Computed values

At the PBE0-D3(BJ) level, gaseous Pt(iPr-amd)2 (iPr-amd: N,N'-diisopropylacetamidinato) shows a shortest Pt-N distance (centre to ligand) of 2.031 Å, a longest Pt-N distance (centre to ligand) of 2.062 Å, an intrinsic atomic orbital charge on the central Pt of 0.61 e and a Bader charge on the central Pt of 0.71 e.